First-principles data

AM05 predicts that a (100) film of TaW (about 8 Å thick, with V for the outermost Ta) has a density of states within about 0.2 eV of the Fermi level of 1.167 states/eV per atom, a spin polarisation near the Fermi level of 25.86 % and a largest spin moment on one atom of 1.200 μB.